Simulation summary

* CdHfN2 in P3m1: RPA@r2SCAN formation enthalpy -0.87 eV per atom
* NbW in Cmme: r2SCAN formation enthalpy -0.04 eV per atom
* Ta2CAs in R3m: PET-MAD-S 1.6 (machine-learned potential) modulus of rigidity (Hill average) 111.5 GPa, isotropic Young's modulus in the Voigt–Reuss–Hill (VRH) scheme 280.5 GPa, elastic stiffness constant C11 313.2 GPa, elastic stiffness constant C12 101.5 GPa, elastic stiffness constant C13 148.9 GPa, elastic stiffness constant C33 315.0 GPa
* YNiCdSi2 in I-4m2: optB86b-vdW formation enthalpy -0.47 eV per atom
* ScGa2AlN4 in P3m1: PET-OMat-S (machine-learned potential) elastic stiffness constant C44 52.18 GPa, Poisson's ratio (Hill) 0.297, longitudinal wave velocity of the polycrystalline aggregate 7.519 km s⁻¹, transverse sound velocity v_t of the polycrystalline aggregate 4.043 km s⁻¹, elastic Debye temperature θ_D 584.0 K
* HgZn3Se2Te2 in R3m: HSE06 volume 27.6 Å³/atom
* CuZn2GaTe4 in I-42m, +1.6% biaxial (100) strain at constant perpendicular cell length: r2SCAN (remark: without LO-TO splitting) highest phonon wavenumber at q = 0 (without LO–TO splitting) 192 cm⁻¹
* BaSrAu2P2 in P-3m1: PET-OMAD-S (machine-learned potential) elastic stiffness constant C44 33.30 GPa, Poisson's ratio (Hill) 0.250, longitudinal wave velocity of the polycrystalline aggregate 3.872 km s⁻¹, transverse sound velocity v_t of the polycrystalline aggregate 2.235 km s⁻¹, elastic Debye temperature θ_D 257.4 K